Relaxed structures from a DFT study of an O vacancy near the interface of amorphous ZrO2 on amorphous Al2O3

They can include metastable forms and reference structures, such as a clean host or a free molecule. Learned potentials proposed many of the starting structures, and made any amorphous part.

A reaction's end (Al52H2O157Zr40), relaxed in r2SCAN:
251
Lattice="11 0 0 0 11 0 0 0 23.5601" pbc="T T T"
O 0.7 4.498 0.133
Al 3.283 7.12 0.063
Zr 0.02 6.548 0.151
Zr 4.616 2.244 0.415
Zr 1.113 9.454 0.374
O 9.601 3.086 0.511
O 3.721 5.393 0.538
O 7.084 7.233 0.515
O 2.308 0.141 0.568
Zr 8.121 1.781 0.813
O 10.102 8.276 1.048
Zr 4.483 9.969 1.025
Zr 8.041 8.893 1.061
O 1.67 7.537 1.255
O 4.379 7.756 1.396
O 8.594 10.927 1.428
O 7.44 4.962 1.588
O 0.844 1.924 1.661
O 6.314 9.799 1.744
Zr 5.349 5.772 1.863
O 4.339 1.063 1.987
O 5.001 3.656 1.991
O 10.22 5.851 2.109
Zr 0.001 3.791 2.152
O 0.776 9.784 2.393
O 6.962 1.609 2.587
O 3.343 9.857 2.694
Zr 2.089 0.582 2.761
O 1.614 4.293 3.074
Zr 10.655 8.023 3.057
O 8.506 8.921 3.111
Zr 2.971 7.908 3.211
Zr 8.286 5.323 3.393
O 3.939 6.123 3.355
O 6.649 6.686 3.367
Zr 7.436 10.772 3.424
Zr 5.178 2.377 3.583
O 9.493 3.579 3.568
O 1.266 7.022 3.884
O 3.292 1.591 4.113
O 9.073 0.711 4.217
O 6.947 3.913 4.215
O 9.393 6.939 4.395
O 6.073 9.565 4.438
O 0.988 0.725 4.474
Zr 2.65 5 4.603
O 4.403 3.911 4.68
Zr 7.463 7.934 4.866
Zr 8.363 2.49 5.029
O 10.927 8.94 4.963
O 3.439 8.384 5.114
O 6.482 1.441 5.151
Zr 10.424 10.808 5.532
O 1.828 3.401 5.665
O 7.515 5.974 5.708
O 8.501 9.625 5.653
Zr 2.339 1.405 5.983
Zr 5.815 4.756 5.971
Zr 10.869 7.142 6.088
Zr 4.774 9.45 6.097
O 1.575 5.924 6.16
O 4.159 0.416 6.265
O 10.043 1.966 6.278
O 10.167 5.156 6.291
O 4.137 5.908 6.432
O 6.495 8.316 6.648
O 7.681 3.446 6.716
O 1.304 10.855 6.797
O 4.852 3.264 7.173
Zr 0.72 4.129 7.216
Zr 5.785 1.448 7.386
Zr 8.472 5.236 7.549
O 1.097 8.092 7.451
O 7.81 0.809 7.624
Zr 7.822 9.696 7.57
O 9.935 10.443 7.592
Zr 2.865 6.9 7.665
O 9.373 7.311 7.66
O 1.512 2.32 7.927
O 3.76 8.746 7.91
O 5.833 10.382 7.895
O 6.401 5.309 7.968
Zr 9.582 1.61 8.26
O 9.987 3.741 8.439
O 1.49 5.489 8.545
Zr 0.747 9.851 8.479
O 3.958 1.042 8.834
Zr 5.082 4.221 9.024
O 6.17 2.419 9.208
O 4.052 6.054 9.434
Zr 4.316 10.094 9.418
O 0.014 0.722 9.543
O 8.356 9.273 9.497
O 8.568 5.584 9.579
O 3.19 3.65 9.741
Zr 2.233 1.786 9.787
O 2.215 10.422 9.827
Zr 9.454 7.444 9.935
O 8.925 2.153 10.119
O 0.06 8.683 10.061
O 5.706 8.528 10.201
O 2.359 7.49 10.306
Zr 2.114 5.324 10.489
Zr 9.585 4.048 10.627
O 0.821 3.701 10.651
O 5.79 10.964 10.678
Zr 5.638 1.906 11.115
O 5.586 4.056 11.061
O 10.632 6.053 11.098
Zr 4.404 7.289 11.109
H 3.704 9.321 11.201
Zr 7.25 9.623 11.196
Zr 10.182 0.826 11.476
O 3.711 1.628 11.451
O 8.423 7.862 11.617
Zr 1.622 8.962 11.604
O 1.29 1.429 11.774
O 8.199 0.332 11.942
O 8.226 4.458 12.14
O 3.183 5.778 12.202
O 6.131 6.572 12.216
O 10.159 2.707 12.261
Al 6.503 4.845 12.282
O 10.961 10.092 12.316
Al 0.867 3.169 12.382
H 3.225 8.083 12.352
Al 2.751 1.238 12.919
O 6.471 2.117 12.949
Al 10.741 6.272 12.88
O 1.081 7.443 13.041
Al 7.51 7.357 13.137
O 0.607 4.757 13.236
O 6.896 9.111 13.171
O 2.157 10.447 13.377
Al 8.11 1.343 13.526
O 2.215 2.907 13.55
O 9.068 6.321 13.69
O 4.248 0.643 13.84
Al 2.716 6.649 13.777
O 9.812 0.736 13.862
O 6.609 4.634 14.045
Al 8.393 4.561 14.142
Al 0.321 10.666 14.06
Al 5.622 1.54 14.421
O 3.445 8.218 14.403
O 8.647 2.829 14.458
Al 3.564 10.031 14.508
O 7.028 0.471 14.729
O 4.389 5.902 14.662
Al 1.516 4.091 14.84
O 6.759 7.34 14.928
Al 6.844 9.698 14.855
O 0.86 1.186 15.066
Al 10.22 2.118 15.094
O 1.95 5.823 15.236
Al 5.39 4.638 15.305
Al 4.884 7.543 15.26
O 10.823 9.636 15.4
O 10.83 3.812 15.517
O 5.188 9.521 15.495
O 5.211 2.836 15.563
O 8.232 9.179 15.821
O 8.418 5.207 15.97
O 3.051 10.827 15.992
Al 8.198 7.308 16.088
Al 2.169 1.352 16.241
O 2.379 3.195 16.177
O 9.975 7.074 16.382
O 9.636 1.214 16.504
Al 9.326 10.413 16.541
Al 10.234 5.178 16.61
Al 0.058 8.444 16.681
O 4.334 7.343 16.924
Al 2.251 6.242 16.979
O 5.841 4.879 17.068
Al 4.355 10.323 17.199
Al 5.491 2.437 17.334
O 1.626 7.912 17.335
O 5.283 0.765 17.455
O 7.243 2.847 17.535
Al 7.633 4.653 17.507
O 0.707 5.497 17.538
O 7.358 7.16 17.684
Al 8.501 1.649 17.75
O 10.343 9.681 17.816
O 8.022 10.966 17.813
O 2.447 1.55 17.952
Al 2.507 3.392 17.971
Al 5.628 7.642 18.045
O 9.565 4.365 18.11
O 3.173 5.178 18.081
O 5.544 9.367 18.232
O 2.975 10.069 18.4
O 4.381 3.168 18.6
Al 4.884 4.991 18.638
Al 2.139 8.646 18.868
Al 6.913 10.224 18.919
O 1.136 3.543 19.145
Al 0.123 5.051 19.217
O 9.113 2.049 19.326
O 7.597 5.105 19.252
O 5.316 6.582 19.389
Al 10.681 10.363 19.419
Al 2.66 0.499 19.453
Al 8.007 6.934 19.464
O 0.833 0.623 19.749
O 9.739 6.828 19.653
O 7.663 8.818 19.713
Al 8.793 3.828 19.775
O 0.682 8.976 19.835
O 1.121 6.23 20.16
O 3.049 7.907 20.157
O 6.689 0.413 20.283
Al 0.967 2.299 20.39
O 2.72 1.989 20.485
O 5.33 4.424 20.458
Al 3.955 3.201 20.569
Al 0.007 7.542 20.593
O 9.431 10.77 20.568
Al 8.247 1.272 20.721
O 10.23 4.237 20.74
O 3.732 10.625 20.762
Al 2.686 6.298 20.994
O 7.817 3.034 21.062
Al 5.703 6.069 21.189
O 7.266 6.929 21.196
O 2.964 4.515 21.335
Al 5.257 0.279 21.442
Al 7.232 8.669 21.419
Al 3.948 8.87 21.379
O 5.043 2.211 21.589
O 5.648 9.349 21.706
Al 6.351 3.454 21.842
O 4.307 6.943 21.943
O 0.41 2.397 22.095
O 0.044 8.06 22.296
Al 9.508 10.61 22.318
O 8.443 0.994 22.492
Al 10.314 3.843 22.545
O 6.343 5.057 22.614
O 1.931 6.34 22.646
O 8.387 9.275 22.601
O 9.389 5.493 22.942
O 3.092 8.917 23.033
Al 2.463 4.535 23.103
O 0.04 10.945 23.075
O 5.092 0.347 23.222
O 2.731 2.764 23.431
Al 1.244 1.519 23.484
O 6.564 2.689 23.5
Al 7.724 5.692 23.516

A reaction's end (Al52H2O157Zr40), relaxed in r2SCAN:
251
Lattice="11 0 0 0 11 0 0 0 23.5601" pbc="T T T"
O 0.692 4.489 0.137
Al 3.273 7.113 0.067
Zr 0.009 6.539 0.162
Zr 4.604 2.235 0.424
Zr 1.1 9.446 0.373
O 9.591 3.076 0.511
O 3.719 5.385 0.532
O 7.074 7.221 0.505
O 2.294 0.135 0.565
Zr 8.11 1.775 0.817
O 10.092 8.268 1.049
Zr 4.476 9.963 1.029
Zr 8.029 8.878 1.062
O 1.664 7.531 1.256
O 4.374 7.75 1.393
O 8.59 10.918 1.413
O 7.427 4.954 1.593
O 0.83 1.919 1.661
O 6.31 9.793 1.734
Zr 5.346 5.766 1.864
O 4.344 1.043 1.988
O 4.989 3.642 1.998
O 10.21 5.845 2.11
Zr 10.994 3.788 2.164
O 0.757 9.784 2.387
O 6.96 1.601 2.589
O 3.324 9.848 2.688
Zr 2.062 0.571 2.76
O 1.609 4.293 3.072
Zr 10.645 8.027 3.063
O 8.503 8.92 3.11
Zr 2.966 7.899 3.214
O 3.933 6.111 3.343
Zr 8.281 5.33 3.407
O 6.646 6.696 3.36
Zr 7.446 10.767 3.426
Zr 5.17 2.356 3.586
O 9.489 3.586 3.58
O 1.255 7.031 3.894
O 3.258 1.599 4.089
O 9.08 0.72 4.195
O 6.937 3.908 4.211
O 9.396 6.947 4.396
O 6.062 9.569 4.412
O 0.966 0.721 4.474
Zr 2.663 4.983 4.606
O 4.396 3.873 4.691
Zr 7.463 7.94 4.871
Zr 8.356 2.485 5.027
O 10.913 8.951 4.967
O 3.426 8.398 5.107
O 6.485 1.44 5.159
Zr 10.394 10.815 5.546
O 8.47 9.661 5.649
O 1.809 3.417 5.684
O 7.539 5.963 5.672
Zr 2.316 1.425 5.967
Zr 5.826 4.752 5.955
Zr 10.896 7.162 6.093
Zr 4.769 9.492 6.061
O 4.143 0.458 6.24
O 1.61 5.929 6.162
O 10.012 1.923 6.291
O 10.208 5.175 6.306
O 4.173 5.941 6.299
O 6.476 8.325 6.631
O 7.715 3.454 6.718
O 1.283 10.888 6.808
O 4.879 3.314 7.206
Zr 0.755 4.177 7.277
Zr 5.76 1.465 7.422
Zr 8.497 5.246 7.528
O 1.098 8.112 7.46
Zr 2.939 6.905 7.583
O 9.354 7.341 7.633
Zr 7.794 9.697 7.595
O 9.915 10.422 7.615
O 7.783 0.808 7.681
O 3.718 8.791 7.847
O 1.533 2.345 7.946
O 6.434 5.359 7.933
O 5.793 10.38 7.869
Zr 9.564 1.615 8.278
O 10.018 3.749 8.441
Zr 0.757 9.872 8.472
O 1.449 5.609 8.578
O 3.962 1.029 8.816
Zr 5.147 4.304 9.054
O 6.186 2.441 9.212
O 3.969 6.046 9.239
Zr 4.31 10.046 9.397
O 8.245 9.244 9.527
O 10.985 0.716 9.558
O 8.597 5.594 9.559
Zr 2.292 1.817 9.782
O 3.269 3.654 9.751
Zr 9.444 7.468 9.908
O 2.235 10.402 9.87
O 8.953 2.215 10.148
O 5.534 8.477 10.147
O 0.085 8.705 10.078
Zr 2.297 5.402 10.436
O 0.915 3.804 10.648
Zr 9.648 4.121 10.633
O 2.538 7.606 10.589
O 5.817 10.954 10.597
Zr 5.707 1.888 11.106
O 5.651 4.082 11.071
O 10.617 6.107 11.128
Zr 7.17 9.579 11.319
O 3.769 1.633 11.449
Zr 10.139 0.909 11.484
O 8.396 7.791 11.548
Zr 4.491 7.598 11.579
Zr 1.513 9.048 11.632
H 3.626 9.409 11.584
O 1.318 1.462 11.739
O 8.137 0.401 11.917
O 8.266 4.495 12.161
O 3.293 5.846 12.227
O 10.231 2.79 12.268
Al 0.944 3.227 12.348
Al 6.542 4.888 12.299
O 6.231 6.629 12.331
O 10.88 10.132 12.325
H 5.443 9.076 12.397
Al 2.76 1.255 12.888
Al 10.814 6.292 12.888
O 6.447 2.125 12.985
O 1.148 7.483 13.075
O 0.733 4.811 13.248
Al 7.7 7.363 13.184
O 7.522 9.157 13.337
O 2.115 10.451 13.363
Al 8.072 1.341 13.544
O 2.24 2.901 13.555
O 9.169 6.317 13.725
O 4.225 0.663 13.84
O 9.794 0.775 13.846
Al 2.722 6.517 13.8
O 3.654 8.135 13.891
O 6.633 4.64 14.061
Al 8.418 4.56 14.146
Al 0.277 10.684 14.07
Al 5.603 1.538 14.444
Al 3.62 10.01 14.375
O 8.637 2.831 14.463
O 4.384 5.866 14.679
O 7.013 0.476 14.767
Al 1.524 4.06 14.856
O 6.81 7.332 14.936
Al 6.928 9.695 14.896
O 0.846 1.176 15.07
Al 10.21 2.127 15.088
Al 4.956 7.528 15.135
Al 5.414 4.625 15.316
O 1.956 5.807 15.277
O 5.194 9.461 15.322
O 10.777 9.644 15.405
O 10.824 3.823 15.496
O 5.206 2.844 15.573
O 3.029 10.7 15.923
O 8.422 5.203 15.983
O 8.2 9.177 16.002
Al 8.199 7.315 16.143
Al 2.184 1.28 16.214
O 2.375 3.146 16.173
O 9.972 7.075 16.411
O 9.63 1.231 16.509
Al 10.221 5.173 16.616
Al 9.318 10.434 16.6
Al 0.041 8.457 16.69
O 4.323 7.422 16.802
Al 2.223 6.224 17.007
O 5.84 4.9 17.073
Al 4.315 10.269 17.166
O 5.236 0.731 17.335
Al 5.482 2.401 17.326
O 1.61 7.902 17.337
Al 7.623 4.661 17.521
O 0.69 5.478 17.549
O 7.222 2.846 17.553
O 7.34 7.119 17.705
Al 8.513 1.685 17.767
O 10.365 9.7 17.836
O 8.028 0.009 17.859
O 2.456 1.494 17.926
Al 2.511 3.343 17.961
Al 5.598 7.618 17.986
O 9.551 4.349 18.114
O 3.172 5.157 18.065
O 5.56 9.353 18.165
O 2.968 10.042 18.394
O 4.376 3.139 18.584
Al 4.877 4.966 18.636
Al 2.115 8.633 18.878
Al 6.909 10.209 18.91
O 1.134 3.513 19.13
Al 0.123 5.022 19.224
O 9.126 2.056 19.347
O 7.587 5.097 19.271
Al 2.657 0.477 19.449
O 5.274 6.58 19.35
Al 10.676 10.356 19.449
Al 7.99 6.929 19.471
O 9.721 6.825 19.662
O 7.66 8.818 19.709
O 0.836 0.608 19.757
Al 8.786 3.828 19.793
O 0.669 8.962 19.854
O 1.112 6.217 20.155
O 3.033 7.897 20.158
O 6.667 0.408 20.268
Al 0.962 2.284 20.393
O 5.308 4.421 20.443
O 2.718 1.979 20.464
Al 3.943 3.194 20.575
Al 10.992 7.523 20.604
O 9.42 10.769 20.583
Al 8.232 1.263 20.719
O 10.233 4.231 20.744
O 3.721 10.613 20.753
Al 2.674 6.288 20.999
O 7.803 3.026 21.064
Al 5.685 6.063 21.175
O 7.236 6.932 21.18
O 2.948 4.503 21.337
Al 5.244 0.27 21.44
Al 7.22 8.668 21.415
Al 3.936 8.859 21.38
O 5.034 2.207 21.587
O 5.636 9.345 21.695
Al 6.341 3.443 21.849
O 4.296 6.933 21.934
O 0.405 2.388 22.095
O 0.034 8.045 22.302
Al 9.484 10.609 22.336
O 8.412 0.987 22.491
Al 10.31 3.835 22.553
O 6.339 5.051 22.598
O 1.922 6.331 22.648
O 8.373 9.264 22.601
O 9.379 5.482 22.941
O 3.082 8.908 23.03
Al 2.455 4.526 23.109
O 0.024 10.939 23.076
O 5.073 0.339 23.215
O 2.722 2.755 23.43
Al 1.232 1.512 23.488
O 6.549 2.685 23.505
Al 7.714 5.674 23.521

A reaction's end (Al52H2O157Zr40), relaxed in r2SCAN:
251
Lattice="11 0 0 0 11 0 0 0 23.5601" pbc="T T T"
O 0.693 4.498 0.132
Al 3.274 7.121 0.066
Zr 0.012 6.547 0.153
Zr 4.609 2.244 0.415
Zr 1.103 9.45 0.371
O 9.593 3.086 0.513
O 3.713 5.393 0.538
O 7.072 7.235 0.52
O 2.299 0.137 0.568
Zr 8.114 1.778 0.823
O 10.088 8.275 1.045
Zr 4.471 9.969 1.032
Zr 8.027 8.9 1.059
O 1.661 7.534 1.258
O 4.368 7.758 1.399
O 8.588 10.925 1.428
O 7.43 4.963 1.587
O 0.835 1.925 1.656
O 6.302 9.805 1.748
Zr 5.337 5.771 1.863
O 4.325 1.062 1.986
O 4.991 3.654 1.992
O 10.207 5.85 2.108
Zr 10.992 3.79 2.151
O 0.764 9.78 2.391
O 6.946 1.599 2.591
O 3.331 9.855 2.704
Zr 2.073 0.58 2.757
O 1.608 4.301 3.063
Zr 10.63 8.03 3.055
O 8.487 8.914 3.108
Zr 2.95 7.909 3.219
Zr 8.28 5.322 3.388
O 3.919 6.127 3.352
O 6.629 6.676 3.374
Zr 7.42 10.764 3.445
Zr 5.164 2.368 3.581
O 9.483 3.582 3.567
O 1.236 7.033 3.895
O 3.276 1.587 4.111
O 9.062 0.729 4.194
O 6.937 3.912 4.213
O 9.373 6.935 4.391
O 6.037 9.548 4.431
O 0.959 0.731 4.456
Zr 2.646 4.99 4.599
O 4.395 3.907 4.674
Zr 7.439 7.928 4.863
Zr 8.344 2.493 5.024
O 10.883 8.944 4.963
O 6.465 1.43 5.15
O 3.406 8.368 5.133
Zr 10.391 10.817 5.522
O 1.797 3.394 5.648
O 8.444 9.665 5.623
O 7.502 5.976 5.717
Zr 2.307 1.399 5.97
Zr 5.81 4.754 5.965
Zr 10.866 7.133 6.071
Zr 4.75 9.447 6.101
O 1.569 5.909 6.154
O 4.123 0.408 6.269
O 10.015 1.959 6.282
O 10.153 5.151 6.287
O 4.133 5.903 6.416
O 6.478 8.309 6.646
O 7.678 3.454 6.714
O 1.248 10.862 6.77
O 4.829 3.252 7.153
Zr 0.704 4.126 7.204
Zr 5.749 1.427 7.395
O 1.091 8.093 7.426
O 7.766 0.811 7.632
Zr 8.461 5.242 7.557
Zr 2.865 6.916 7.645
Zr 7.784 9.7 7.56
O 9.88 10.44 7.586
O 9.372 7.309 7.651
O 1.516 2.321 7.914
O 3.76 8.745 7.911
O 5.798 10.365 7.899
O 6.387 5.301 7.978
Zr 9.531 1.615 8.263
O 9.981 3.733 8.434
O 1.45 5.515 8.539
Zr 0.695 9.844 8.453
O 3.972 1.06 8.845
Zr 5.043 4.197 8.99
O 6.169 2.445 9.189
O 4.024 6.033 9.369
O 10.96 0.721 9.531
O 8.259 9.21 9.486
Zr 4.257 10.091 9.46
O 8.588 5.587 9.593
O 3.147 3.686 9.748
O 2.174 10.453 9.714
Zr 2.24 1.807 9.769
Zr 9.462 7.457 9.932
O 8.886 2.17 10.129
O 0.057 8.692 10.054
O 2.431 7.553 10.292
O 5.533 8.578 10.383
Zr 2.021 5.382 10.47
O 5.849 0.005 10.599
O 0.801 3.701 10.642
Zr 9.599 4.026 10.623
O 5.591 4.109 11.045
Zr 5.661 1.915 11.091
O 10.705 6.065 11.078
Zr 4.52 7.025 11.116
Zr 7.223 9.626 11.224
O 3.741 1.671 11.439
H 3.518 9.836 11.357
Zr 10.201 0.796 11.476
O 8.462 7.881 11.631
Zr 1.711 9.009 11.592
O 1.325 1.419 11.736
O 8.214 0.308 11.952
O 8.286 4.436 12.164
O 3.181 5.789 12.197
O 6.24 6.518 12.223
H 3.492 8.184 12.224
O 10.186 2.673 12.26
Al 6.569 4.78 12.298
O 0.003 10.099 12.317
Al 0.888 3.154 12.371
Al 2.782 1.224 12.895
O 6.502 2.145 12.929
Al 10.797 6.286 12.868
O 1.157 7.449 13.02
O 0.645 4.755 13.217
Al 7.574 7.352 13.154
O 6.927 9.098 13.192
O 2.15 10.48 13.435
Al 8.138 1.348 13.524
O 2.219 2.879 13.552
O 9.127 6.318 13.689
O 4.29 0.631 13.802
Al 2.738 6.655 13.787
O 9.825 0.723 13.877
O 6.651 4.617 14.064
Al 0.341 10.669 14.078
Al 8.441 4.561 14.165
Al 5.64 1.555 14.394
O 3.463 8.225 14.383
O 8.672 2.825 14.466
Al 3.59 10.039 14.502
O 4.417 5.905 14.632
O 7.038 0.484 14.717
Al 1.531 4.088 14.834
O 6.789 7.32 14.932
Al 6.862 9.714 14.86
O 0.858 1.191 15.103
Al 10.236 2.115 15.109
O 1.974 5.822 15.236
Al 4.908 7.55 15.245
Al 5.411 4.64 15.302
O 10.832 9.634 15.411
O 10.84 3.826 15.507
O 5.21 9.516 15.494
O 5.22 2.831 15.558
O 8.24 9.186 15.832
O 8.44 5.208 15.977
O 3.101 10.86 15.986
Al 8.208 7.319 16.106
Al 2.186 1.363 16.244
O 2.394 3.204 16.177
O 9.982 7.08 16.397
O 9.64 1.218 16.518
Al 10.25 5.184 16.616
Al 9.339 10.417 16.551
Al 0.067 8.447 16.693
O 4.342 7.33 16.905
Al 2.272 6.248 16.981
O 5.851 4.88 17.065
Al 4.367 10.335 17.207
Al 5.501 2.435 17.334
O 1.638 7.915 17.339
O 5.313 0.761 17.493
O 7.252 2.851 17.532
Al 7.644 4.655 17.508
O 0.724 5.5 17.538
O 7.36 7.161 17.69
Al 8.503 1.649 17.759
O 10.352 9.684 17.826
O 8.029 10.966 17.821
O 2.462 1.558 17.954
Al 2.517 3.399 17.973
Al 5.625 7.637 18.039
O 9.58 4.373 18.118
O 3.185 5.181 18.087
O 5.54 9.359 18.232
O 2.974 10.077 18.394
O 4.392 3.17 18.598
Al 4.896 4.987 18.64
Al 2.142 8.653 18.872
Al 6.902 10.233 18.916
O 1.145 3.546 19.146
Al 0.133 5.051 19.217
O 9.112 2.055 19.333
O 7.602 5.107 19.252
O 5.318 6.582 19.387
Al 10.684 10.368 19.428
Al 2.663 0.505 19.453
Al 8.004 6.941 19.468
O 0.836 0.63 19.746
O 9.736 6.842 19.659
O 7.655 8.826 19.713
Al 8.799 3.834 19.781
O 0.688 8.983 19.844
O 1.121 6.236 20.159
O 3.053 7.909 20.156
O 6.688 0.416 20.289
Al 0.97 2.304 20.392
O 2.722 1.992 20.488
O 5.333 4.426 20.46
Al 3.958 3.204 20.572
Al 0.008 7.547 20.597
O 9.433 10.777 20.575
Al 8.245 1.276 20.727
O 10.237 4.242 20.743
O 3.73 10.626 20.76
Al 2.685 6.3 20.995
O 7.823 3.043 21.072
Al 5.699 6.072 21.192
O 7.262 6.933 21.198
O 2.965 4.517 21.336
Al 5.254 0.28 21.445
Al 7.227 8.674 21.417
Al 3.945 8.872 21.382
O 5.044 2.213 21.592
O 5.644 9.351 21.71
Al 6.353 3.455 21.849
O 4.303 6.944 21.944
O 0.405 2.396 22.095
O 0.045 8.064 22.3
Al 9.5 10.613 22.324
O 8.434 0.995 22.498
Al 10.307 3.842 22.547
O 6.337 5.059 22.617
O 1.925 6.34 22.645
O 8.382 9.276 22.6
O 9.381 5.494 22.942
O 3.083 8.916 23.033
Al 2.457 4.535 23.102
O 0.033 10.947 23.076
O 5.08 0.346 23.224
O 2.725 2.763 23.428
Al 1.238 1.518 23.482
O 6.559 2.689 23.506
Al 7.717 5.697 23.518
